Computed values

At the r²SCAN ΔSCF on r²SCAN+rVV10 geometries level, an N atom (in C12H34N4Zr; bonded to H, 2 C and Zr) of reacted Zr(NEtMe)4 (turned into C12H34N4Zr (with H2 from the slab, on O)) on amorphous SiO2 with 4.1 OH groups/nm² (coverage = 0.69/nm2) (remark: not checked against measurements; one small patch, and a learned potential made the glass; the surface is metastable, as it has a lower form; other products may be lower) shows a ΔBE(N 1s) vs. N bonded to 2 C and Zr in Zr(NEtMe)4(g) of 3.38 eV, an initial-state part of the N 1s shift (relative to N bonded to 2 C and Zr in gaseous Zr(NEtMe)4) of 3.20 eV and a final-state (screening) part of the N 1s shift (relative to N bonded to 2 C and Zr in gaseous Zr(NEtMe)4) of 0.18 eV. At the r2SCAN meta-GGA level, the 10 non-hydroxyl O atoms (those within 4 Å of the defect) at interstitial H (charge +1; as a hydroxyl; nearest metals Zn at 2.5 Å, In at 2.6 Å, Ga at 3.0 Å, In at 3.0 Å and In at 3.2 Å) in InGaZnO4 with an amorphous structure (remark: not checked against measurements; a learned potential made the glass; includes a lasting rearrangement of the glass; without the cell's charged background, about 0.2 eV higher per unit of positive charge) shows an average initial-state O 1s core-level binding energy shift relative to the same atoms in the defect-free structure of -0.03 eV. According to rev-vdW-DF2, cyclic surface species [C(C(C)(CH3))CHCHC(CH)CHCH] on Ru(10-11) has a nearest surface Ru distance from adsorbate C of 2.03 Å and a r_max(C–C), adsorbate-internal bonds of 1.51 Å. At the r²SCAN+rVV10 level, MeSH adsorbed on fluorinated monoclinic HfO2(-111), with 18.3 F per nm² (non-dissociative adsorption, θ = 0.76 nm⁻²) (remark: the surface is metastable, as it has a lower form; a bond of the surface opens) shows an E_def,surf of 0.46 eV, an E_def(adsorbate) of 0.01 eV, a ΔE_int of the deformed adsorbate and slab of -1.38 eV, a nonlocal dispersion contribution to the adsorption energy of -0.29 eV, a ΔE_ZPE on adsorption of 0.08 eV and a maximum harmonic frequency of the adsorbate of 3184 cm-1.